Calculated properties

PBEsol on HSE06 geometries predicts that a defect pair of a H interstitial and a Zn-for-Al substitution in alpha-alumina (charge -1, spin 1/2, about C3 symmetry, nucleus: Al with 6 O at 1.88 to 1.97 Å and 1 H at 1.95 Å, 1.95 Å from the atom with the most spin) (remark: this charge is never the stable one; the isotropic part lacks core polarization) has a ²⁷Al Fermi contact coupling A_iso of -15.1 MHz and an axial part b of the aluminum-27 hyperfine interaction (A∥ = A_iso + 2b) of 2.74 MHz.
PBEsol on HSE06 geometries gives a defect pair of a Hf-for-Al substitution and a C-for-N substitution in aluminum nitride (charge -1, spin 1/2, about Cs symmetry, nucleus: Al with 4 N at 1.90 to 1.94 Å, 2.95 Å from the atom with the most spin, mean of 2 alike) (remark: the isotropic part lacks core polarization) a ²⁷Al Fermi contact coupling A_iso of 31.1 MHz and an axial part b of the aluminum-27 hyperfine interaction (A∥ = A_iso + 2b) of 8.42 MHz.